Simulation summary

1. Mn2Co3Ge (space group P-3m1), at 6 GPa: HSE06 (remark: doubtful: the cell isn't fully relaxed) volume 12.0 Å³/atom
2. trigonal RhScBaO6 (space group P-31c), biaxially strained by -1% in the (0001) plane: PBEsol (remark: doubtful) volume 15.2 Å³/atom
3. rhombohedral Al7PAs6 (space group R3m): rev-vdW-DF2 mean electron mass 0.32 m_e
4. Ni4B (space group R-3m): SevenNet-0 (machine-learned potential) lowest optical phonon at the zone centre (negative if imaginary) 86.45 cm⁻¹